Computed values

crystal, system, functional, activation energy relative to the separately adsorbed reactants [eV]
the reaction Ru(Me-amd)2* + O* → Ru(CH3NC(CH3)NCH2)(Me-amd)* + OH* on Ru(10-11), "Me-amd: N,N'-dimethylacetamidinate", RPBE//rev-vdW-DF2, 1.36